| Compound | Symmetry | Case | Functional | Result |
|---|---|---|---|---|
| Al$_{3}$NPAs | P3m1, #156 | +2% uniaxial strain along [1-100] | DFT-PBEsol | strain-induced change in total energy 1.487 meV per atom; applied uniaxial stress (σ > 0 for tension) 1.438 GPa |
| AgCs$_{2}$As | Cmcm, #63 | +3% biaxial strain in the (001) plane | r²SCAN+D4 | strain-induced change in total energy 6.429 meV per atom; average in-plane normal stress (+ tensile, − compressive) 0.887 GPa |
| monoclinic WO$_{3}$ | P2$_{1}$/c, #14 | +2% uniaxial strain along [010] | PET-MAD-S 1.6 (machine-learned potential) | strain-induced change in total energy 0.788 meV per atom; applied uniaxial stress (σ > 0 for tension) 1.014 GPa |
| rhombohedral Sb$_{2}$Te$_{3}$ | - | +1.2% shear strain between [1-100] and [11-20] | r²SCAN+D3(BJ) | strain-induced change in total energy 0.425 meV per atom; shear stress τ 0.346 GPa |